{"compound": "film of cubic ScAl3(110) on cubic BeS(110)", "method": "r²SCAN+rVV10", "remark": "this method failed a lab check: work of separation", "work of separation [J/m²]": 0.874}
{"compound": "Pnnm Zr2Se(010) on P-3m1 MgI2(0001)", "method": "r²SCAN+rVV10", "remark": "this method failed a lab check: work of separation", "work of separation [J/m²]": 0.358}
{"compound": "film of cubic TaC(100) on hexagonal Ru(10-10), fit 2", "method": "r²SCAN+rVV10", "work of separation [J/m²]": 3.59, "shortest distance across [Å]": 2.06, "contact potential [eV]": -1.27}
{"compound": "film of MAX-phase Ti2AlN(0001) on rhombohedral ZnSnO3(11-20)", "method": "r²SCAN+rVV10", "remark": "this method failed a lab check: work of separation", "work of separation [J/m²]": 5.24}